Calculated properties

Hf3Mo2C2N3 (space group R3m)
functional: r²SCAN-L
calculated band gap: 0.0 eV

TiCo₂NiSi₅ (space group P3m1, trigonal), uniaxial strain ε = +1.6% along [11-20]
functional: GGA-PBEsol
calculated band gap: 0.0 eV

Y₂Zr₂Se₃S₃ (space group Pm, monoclinic)
functional: HSE
calculated band gap: 0.0 eV

Al₄B₃P₇ (space group Imm2, orthorhombic)
functional: GGA-PBEsol
calculated band gap: 0.6 eV